First-principles data

[r²SCAN] FeSi2 (P4/mmm), (110) surface, 11.4 Å film: E_surf = 1.83 J m-2
[r²SCAN] orthorhombic Ag2 Ca1 Ge1 S4 (I222): enthalpy of formation = -0.84 eV atom⁻¹
[r2SCAN+SOC] trigonal Ir1 Si1 Ti1 (P31m), neutral vacancy on the silicon sublattice (VSi) (next to 6 Ir and 3 Ti), 27-atom cell (remark: doubtful: the average over energy may be far from the value at the Fermi level itself, and can even change the other way): D(E) averaged from about 0.4 eV below to about 0.4 eV above EF = 0.576 states/eV per atom
[HSE] KPdH (Cmcm): cell volume per atom = 23.0 Å^3/atom